{"compound": "Be1 Te2 Zn1", "space_group": "Pmn21, orthorhombic", "method": "vdW-DF2", "lowest optical phonon at the zone centre (negative if imaginary) [cm⁻¹]": 44.90}
{"compound": "Al1 Sb1 Sn1 Te4", "space_group": "R3m, rhombohedral", "system": "in the unit cell of ScSnSbTe4", "method": "rVV10", "calculated band gap [eV]": 0.00}
{"compound": "CClN", "space_group": "Pmmn", "method": "QSGW", "calculated band gap [eV]": 10.32}
{"compound": "Al1 Mg1 Ni2", "space_group": "P4/mmm, tetragonal", "system": "+2.25% strain along the [110] axis, no transverse cell relaxation", "method": "MACE-MPA-0 (machine-learned potential)", "lowest optical phonon at the zone centre (negative if imaginary) [cm⁻¹]": 132.1}